We ran rev-vdW-DF2//r²SCAN+rVV10 on the reaction Pd* + 2 Cl* + Hhfac(g) → Pd vacancy + PdCl(hfac)(g) + HCl(g) at a top Pd atom (originally bonded to 4 Cl) on α-PdCl₂ (110) (cell area 1.55 nm²) (remark: r2SCAN+rVV10 missed its lab check on which materials etch) and found that its total reaction energy per atom removed is 4.20 eV.
When an added rhodium atom in amorphous SiO₂ of normal density made by bond switching (in charge state 0, mean value across supercells) is calculated with PBEsol on r²SCAN geometries (remark: not checked against measurements; the glass is a bond-switching model), the barrier to diffuse 10 Å from its lowest-energy site is 1.46 eV.
We ran DD-PBE0 on interstitial H in amorphous In-Sn oxide (In:Sn = 9:1) (mean over samples, Fermi level at the conduction band minimum, against ½H2) (remark: a learned potential made the glass; the activation energy is too high, to judge by measurements on In-Ga-Zn oxides) and found that its combined formation (lowest) and long-range migration energy, E_f + Eb, in the +1 charge state is -0.09 eV.
We ran PBEsol on the band of the antisymmetric C-H stretch of CH3 bonded to O (6 modes per cell) at the reacting site before the step O-Hf(OMe)3* → O-HfH(OMe)2* + H2C=O (earlier: Hf(OMe)4 monomer binds at O-H and loses OMe as MeOH) on alpha-cristobalite SiO₂ (101) surface carrying 4.9 × 10¹⁴ single silanols/cm² (simulation cell of 1.6 nm²) (remark: not checked against measurements) and found that its IR intensity per cell from the dynamic dipole normal to the surface is 23 km/mol.
When the W-F complex (substitutional W and off-center substitutional F on two Mo sites) in Mo (Im3̄m, no. 229) (separated by 3.80 Å, their lattice sites by 4.46 Å, 2 host atoms adjacent to both, 5 Mo around F, 108-site supercell) is calculated with r²SCAN, the change in total relaxation volume on association of the two defects is 0.0 Å3, the maximum host-atom displacement is 0.08 Å, the Bader charge on W is -0.16 e, the minimum W-Mo distance is 2.73 Å, the distance of the tungsten atom from its nominal lattice position is 0.01 Å and the Bader charge on F is -0.79 e.
We ran transition-state theory on RPBE with r²SCAN+rVV10's prefactor on a single Co adatom on the Cu(111) surface whose outermost layer is one-quarter Ge (remark: not checked against measurements; the added element's arrangement is assumed; the prefactor is assumed, and may be tenfold off) and found that its single-path rate of place exchange between adatom and surface atom at 25 °C is 3.1e+06 s⁻¹, its single-path rate of place exchange between adatom and surface atom at 100 °C is 4.6e+07 s⁻¹, its single-path rate of place exchange between adatom and surface atom at 250 °C is 1e+09 s⁻¹ and its single-path rate of place exchange between adatom and surface atom at 400 °C is 5.5e+09 s⁻¹.
We ran PBEsol ΔSCF on r²SCAN+rVV10 geometries on a surface O atom (bonded to H, and to Si of the adsorbate; donating an H bond to O; 0.6 Å above the adsorbate-free surface's top heavy atom) beside reacted SiCl2 (turned into Cl2HOSi (with OH from the slab, on Si)) on silicon (100) surface (2×1) whose dimers each carry one hydrogen atom and one OH group, with all the groups on the same side of the row (surface coverage 0.85 nm⁻²) (remark: its lab check passed, but had no case like this; the surface is metastable, as it has a lower form; other products may be lower) and found that its O 1s BE (vs. E_vac of the adsorbate-free surface, one-point calibration to experiment) is 536.46 eV.
We ran LAK on r²SCAN geometries on an O atom (bonded to 1 In and 2 Ga at 1.87 to 2.10 Å) in amorphous In-Ga-Zn oxide (In:Ga:Zn = 1:4:1) (defect-free, quenched sample 6) (remark: such values missed their lab check; a learned potential made the glass) and found that its C_Q(¹⁷O) is 6.31 MHz.
We ran rev-vdW-DF2//r²SCAN+rVV10 on the etch step (*N)2(*NH)SiH + HF(g) + NH3(g) → (*N)2(*NH)SiF + H2(g) + NH3(g) (HF replacing H, with NH3 as the proton's relay) on β-Si3N4(0001) with 6.0 Si-H and 6.0 NH per nm² (1.50 nm² cell) (remark: r2SCAN+rVV10 missed its lab check on barriers; a higher saddle may lie on the way; the saddle covers only part of the step) and found that its E_act (adsorbed reactants → TS) is 1.41 eV, its barrier height relative to the separated reactants is 0.29 eV and its transition-state energy relative to the adsorbed products is 2.12 eV.
When reacted WCl5 (split into Cl4W (on Si and Ti) and Cl (on Ti)) on clean (001)-oriented C54 TiSi₂ surface (surface coverage 0.64 nm⁻²) is calculated with r²SCAN on r²SCAN+rVV10 geometries (remark: the thin slab distorts; the surface is metastable, as it has a lower form; other products may be lower), the work function of the adsorbate-covered surface is 4.45 eV.
We ran ωB97M-V/C-PCM//B3LYP-D4 with no outer waters on the aqueous equilibrium [VO(H2O)5]²⁺ + C2O4²⁻ ⇌ [VO(C2O4)(H2O)3] + 2 H2O (ligand, in any protonation state: oxalate) (remark: the same calculation in ωB97M-V/SMD missed its lab check) and found that its log10 of the complex formation constant at 25 °C is 31.6.
We ran PBE0-D3(BJ)/SMD//B3LYP-D4 on F⁻-induced rupture of the Si–Si bond in the model SiGe cluster SiF₃-Si(SiH₃)(GeH₃)₂ in water (plus 3 explicit H2O, etchant conc. 1 M, proceeding associatively) (remark: this method missed its lab check) and found that its Δ‡G at 25 °C (greatest increase from the reactants or any preceding local minimum) is 49.4 kJ mol⁻¹ and its log₁₀(k_TST/s⁻¹) per bond (25 °C, [etchant] = 1 M) is 4.1.